PBE predicts that hexagonal NaGeP (#186) has a ρ of 3.09 g/cc, a decomposition energy (negative if stable) of 29 meV atom⁻¹ and a cohesive energy of the solid of 3.04 eV per atom.
r²SCAN predicts that trigonal Sr2Ni5Si3 (#164) has a ρ of 5.48 g/cc, a decomposition energy (negative if stable) of 23 meV atom⁻¹, a cohesive energy of the solid of 4.61 eV per atom and an electronic DOS g(EF) of 0.50 per eV per atom.
r2SCAN+rVV10 gives hexagonal VAs (vanadium monoarsenide) (#194) a ρ of 6.47 g/cc, a decomposition energy (negative if stable) of -92 meV atom⁻¹, a cohesive energy of the solid of 4.67 eV per atom and an electronic DOS g(EF) of 0.31 per eV per atom. Experimentally, VAs (Pnma) has a density of 6.28 g/cm³.
r²SCAN predicts that monoclinic Cs2NaPO4 (#11) has a ρ of 4.41 g/cc, a decomposition energy (negative if stable) of -27 meV atom⁻¹ and a cohesive energy of the solid of 4.53 eV per atom.
r²SCAN predicts that rhombohedral Mg2CdZn3 (#166) has a ρ of 5.61 g/cc, a decomposition energy (negative if stable) of 56 meV atom⁻¹, a cohesive energy of the solid of 1.57 eV per atom and an electronic DOS g(EF) of 0.24 per eV per atom.
r²SCAN predicts that tetragonal RaUV2N6 (#123) has a ρ of 7.70 g/cc and a cohesive energy of the solid of 5.71 eV per atom.
r2SCAN+rVV10 gives Hf4PdAl (I422) a ρ of 11.97 g/cc, a decomposition energy (negative if stable) of 71 meV atom⁻¹, a cohesive energy of the solid of 6.18 eV per atom and an electronic DOS g(EF) of 0.93 per eV per atom.
rev-vdW-DF2 predicts that NaH2S(SeH) (Pmc21) has a ρ of 2.10 g/cc and a decomposition energy (negative if stable) of 26 meV atom⁻¹.
r²SCAN predicts that hexagonal LaPdP (#194) has a ρ of 7.24 g/cc, a decomposition energy (negative if stable) of -84 meV atom⁻¹, a cohesive energy of the solid of 5.25 eV per atom and an electronic DOS g(EF) of 0.16 per eV per atom.
r²SCAN gives orthorhombic SrCa2MgSn2 (#25) a ρ of 3.75 g/cc, a decomposition energy (negative if stable) of 53 meV atom⁻¹ and a cohesive energy of the solid of 3.04 eV per atom.
r2SCAN+rVV10 gives orthorhombic Li2TeO3 (lithium tellurite) (#36) a ρ of 4.05 g/cc, a decomposition energy (negative if stable) of 76 meV atom⁻¹ and a cohesive energy of the solid of 4.11 eV per atom.
vdW-DF3-opt2 gives AuPO4 (Ibam) a ρ of 6.46 g/cc and a decomposition energy (negative if stable) of 28 meV atom⁻¹.
r²SCAN gives monoclinic RhIr (#12) a ρ of 17.57 g/cc, a decomposition energy (negative if stable) of -4 meV atom⁻¹, a cohesive energy of the solid of 6.31 eV per atom and an electronic DOS g(EF) of 0.94 per eV per atom.
r²SCAN predicts that CaCN2 (R-3m) has a ρ of 2.30 g/cc and a cohesive energy of the solid of 5.84 eV per atom. Measurements on it find a density of 2.292 g/cm³ (293 K).
r2SCAN+D4 gives trigonal Ag2TeI6 (#162) a ρ of 5.55 g/cc and a decomposition energy (negative if stable) of 3 meV atom⁻¹.
r2SCAN+rVV10 gives monoclinic Sb2O2(CO3) (#9) a ρ of 4.70 g/cc and a decomposition energy (negative if stable) of 61 meV atom⁻¹.